Formula; Space group; Theory; Remark; ΔE_mix vs. R3m Sb2SSe2 and R3m Bi2SSe2 [meV atom⁻¹]
monoclinic Bi3SbS2Se4; Pm, #6; HSE06+D3(BJ); doubtful: it includes the strain energy of another functional's geometry; 1.857